At the r2SCAN+U+rVV10 level, the (011) surface of La2CuO2(O2)2 [P-1] shows a surface formation energy of 1.1 J/m2.

At the r2SCAN level, the (01-12) LaThNiCuSi<sub>2</sub> surface [P3m1, trigonal] (without spin polarization) shows a surface formation energy of 1.2 J/m2.